Simulation summary

amorphous In-Ga-Zn-O (In:Ga:Zn = 2:2:1), Ga atom (bonded to 4 O at 1.81 to 1.91 Å) (the lower in coupling of 2 such), sample 8, generated by quenching, no defect introduced by HSE06 on r2SCAN geometries (remark: such values missed their lab check; a learned potential made the glass) -> quadrupole interaction constant C_Q of the ⁷¹Ga nucleus -23.9 MHz